Calculated properties

compound  space group  method  conduction-band effective mass [m_0]
barium palladium bromide Ba₂PdBr₆  No. 14  r2SCAN+rVV10  9.90
C₁₅H₈ClFO₂  No. 2  r2SCAN+rVV10  4.80
BaAg2SiF8  P2/m  DFT (r2SCAN)  0.60
Fr2Rb2CdSb2  R-3m  r2SCAN+rVV10  0.25
lithium yttrium neptunium selenide Li₃Y₂NpSe₆  No. 12  DFT (r2SCAN)  0.43
CaYO₂(O₂)  No. 8  DFT (r2SCAN)  3.30
Ag2In2SeS3  C2  r2SCAN+rVV10  0.13
C₁₁H₁₂F₃NO₂  No. 4  r2SCAN+rVV10  6.10